Computed values

Crystal & Space group & Case & Method & Remark & Result \\
\hline
As$_{3}$NbPTa$_{3}$ & C2 & +2.4% equibiaxial strain in (001) & SCAN & - & E$_{strain}$ 24.01 meV atom⁻¹; mean in-plane stress σ$_{∥}$ (positive = tensile) 9.210 GPa \\
CuMg$_{6}$Sn & Amm2 & +3% biaxial strain in (001), no Poisson relaxation & PBE & doubtful & E$_{strain}$ 11.01 meV atom⁻¹ \\
C$_{4}$CoSc$_{3}$ & Immm & -3% [100] uniaxial strain, lateral dimensions fixed & PET-OMat-S (machine-learned potential) & - & E$_{strain}$ 9.012 meV atom⁻¹; uniaxial stress σ (positive in tension) -8.975 GPa \\
O$_{4}$SiSn & Pmn2$_{1}$ & -0.5% equibiaxial strain in (001) & PET-OMat-S (machine-learned potential) & - & E$_{strain}$ 0.555 meV atom⁻¹; mean in-plane stress σ$_{∥}$ (positive = tensile) -1.738 GPa \\
cotunnite-type barium hydride & - & +2.4% strain applied along the [100] axis & PBEsol & - & E$_{strain}$ 0.921 meV atom⁻¹; uniaxial stress σ (positive in tension) 0.848 GPa \\
AlGa$_{5}$P$_{6}$ & Cm & shear strain of +0.75% between the [001] and [010] directions & GFN1-xTB (tight binding) & - & E$_{strain}$ 0.157 meV atom⁻¹; σ$_{shear}$ 0.307 GPa \\
AsGaInP & P3m1 & -2.4% equibiaxial strain in (0001) & r2SCAN & - & E$_{strain}$ 13.67 meV atom⁻¹; mean in-plane stress σ$_{∥}$ (positive = tensile) -3.862 GPa \\
Bi$_{2}$Cl$_{8}$S$_{2}$Zn$_{3}$ & C2/m & -0.5% equibiaxial strain in (001) & MACE-MPA-0+D3(BJ) (machine-learned potential) & - & E$_{strain}$ 0.265 meV atom⁻¹; mean in-plane stress σ$_{∥}$ (positive = tensile) -0.363 GPa \\
CuZnS2 & P-4m2 & +2% biaxial strain in the (110) plane & SevenNet-l3i5 (machine-learned potential) & - & E$_{strain}$ 2.364 meV atom⁻¹; mean in-plane stress σ$_{∥}$ (positive = tensile) 1.005 GPa \\
GeO$_{4}$Sn & Cmmm & +2% equibiaxial strain in (001) & PBEsol & - & E$_{strain}$ 7.893 meV atom⁻¹; mean in-plane stress σ$_{∥}$ (positive = tensile) 5.991 GPa \\
As$_{3}$In$_{4}$P & R3m & +1.5% equibiaxial strain in (0001) & GFN1-xTB (tight binding) & - & E$_{strain}$ 3.411 meV atom⁻¹; mean in-plane stress σ$_{∥}$ (positive = tensile) 1.290 GPa \\
Cd$_{3}$Hg$_{2}$S$_{3}$Se$_{2}$ & R3m & -1.5% equibiaxial strain in (0001) & PBEsol+D3 & - & E$_{strain}$ 3.511 meV atom⁻¹; mean in-plane stress σ$_{∥}$ (positive = tensile) -1.464 GPa \\
ClCoN$_{2}$Zr & F222 & +1.2% equibiaxial strain in (001) & PBEsol & doubtful & E$_{strain}$ 1.419 meV atom⁻¹ \\
zinc-blende ZnS & F$\bar{4}$3m & +1% biaxial strain in (111), no Poisson relaxation & CHGNet 0.3.0 (machine-learned potential) & - & E$_{strain}$ 1.522 meV atom⁻¹; mean in-plane stress σ$_{∥}$ (positive = tensile) 1.266 GPa \\
In$_{2}$PSb & R3m & +1.2% strain applied along the [1$\bar{1}$00] axis & PBE & - & E$_{strain}$ 0.795 meV atom⁻¹; uniaxial stress σ (positive in tension) 0.698 GPa \\
Fe$_{5}$Pt$_{2}$Ru & Cmmm & shear strain of +1.5% between the [100] and [010] directions & MACE-MPA-0 (machine-learned potential) & - & E$_{strain}$ 1.068 meV atom⁻¹; σ$_{shear}$ 1.718 GPa \\
BiO$_{6}$Sr$_{2}$Ta & Amm2 & -1% equibiaxial strain in (010) & PBEsol & - & E$_{strain}$ 1.093 meV atom⁻¹; mean in-plane stress σ$_{∥}$ (positive = tensile) -0.876 GPa \\
SiGe & P63/mmc & +2.4% uniaxial strain along [11-20], other dimensions held & PET-OMat-S (machine-learned potential) & - & E$_{strain}$ 5.442 meV atom⁻¹; uniaxial stress σ (positive in tension) 3.258 GPa \\
Ruddlesden–Popper O$_{7}$Sr$_{3}$Ti$_{2}$ & - & -2% equibiaxial strain in (001) & rigid-ion Morse (force field) & - & E$_{strain}$ 7.540 meV atom⁻¹; mean in-plane stress σ$_{∥}$ (positive = tensile) -4.791 GPa \\
AlO$_{8}$Sc$_{3}$Zn$_{2}$ & R$\bar{3}$m & +2% biaxial strain in (0001), no Poisson relaxation & PET-MAD-S 1.6 (machine-learned potential) & - & E$_{strain}$ 10.93 meV atom⁻¹; mean in-plane stress σ$_{∥}$ (positive = tensile) 7.439 GPa \\
cubic cadmium telluride & - & shear strain of +1.5% between the [110] and [001] directions & LDA & - & E$_{strain}$ 0.497 meV atom⁻¹; σ$_{shear}$ 0.317 GPa \\
aluminum chloride & C2/m & -1% strain applied along the [010] axis & PET-OMAD-S+D3(BJ) (machine-learned potential) & - & E$_{strain}$ 0.498 meV atom⁻¹; uniaxial stress σ (positive in tension) -0.749 GPa \\
Al$_{8}$MoTi$_{3}$ & Imm2 & +3% equibiaxial strain in (001) & EAM (force field) & - & E$_{strain}$ 2.805 meV atom⁻¹; mean in-plane stress σ$_{∥}$ (positive = tensile) 0.653 GPa \\
BiNa$_{2}$O$_{6}$Sb & R3 & -1% equibiaxial strain in (0001) & PBE & - & E$_{strain}$ 2.308 meV atom⁻¹; mean in-plane stress σ$_{∥}$ (positive = tensile) -2.363 GPa \\
AsGa$_{2}$P & P3m1 & +3% equibiaxial strain in (0001) & PBEsol & - & E$_{strain}$ 19.35 meV atom⁻¹; mean in-plane stress σ$_{∥}$ (positive = tensile) 4.729 GPa \\
As$_{4}$In$_{5}$P & Cm & -4.5% biaxial strain in (001), no Poisson relaxation & r2SCAN & - & E$_{strain}$ 54.78 meV atom⁻¹; mean in-plane stress σ$_{∥}$ (positive = tensile) -7.644 GPa \\
NbSi$_{8}$TaTi$_{2}$V$_{4}$ & Amm2 & -0.8% strain applied along the [100] axis & SevenNet-l3i5 (machine-learned potential) & doubtful: it relaxed to a cell whose proportions differ from the given one's by over 8% & E$_{strain}$ 0.682 meV atom⁻¹; uniaxial stress σ (positive in tension) -1.917 GPa \\
AlAs$_{3}$GaIn$_{2}$Sb & Pmm2 & +1% strain applied along the [010] axis & PW91 & - & E$_{strain}$ 0.475 meV atom⁻¹; uniaxial stress σ (positive in tension) 0.639 GPa \\
wurtzite gallium nitride & P6$_{3}$mc & +0.75% equibiaxial strain in (0001) & Tersoff (force field) & - & E$_{strain}$ 1.680 meV atom⁻¹; mean in-plane stress σ$_{∥}$ (positive = tensile) 3.118 GPa \\
calcium nitride hydride & P$\bar{3}$m1 & -3% strain applied along the [0001] axis & PET-OMat-S+D3(BJ) (machine-learned potential) & - & E$_{strain}$ 4.996 meV atom⁻¹; uniaxial stress σ (positive in tension) -3.495 GPa \\
Li$_{8}$O$_{6}$Zr & R$\bar{3}$ & shear strain of +3.6% between the [11$\bar{2}$0] and [1$\bar{1}$00] directions & rigid-ion Morse (force field) & - & E$_{strain}$ 1.579 meV atom⁻¹; σ$_{shear}$ 1.527 GPa \\
2H-CuO$_{2}$Sc & - & +1.2% equibiaxial strain in (10$\bar{1}$0) & rigid-ion Morse (force field) & - & E$_{strain}$ 4.411 meV atom⁻¹; mean in-plane stress σ$_{∥}$ (positive = tensile) 4.506 GPa \\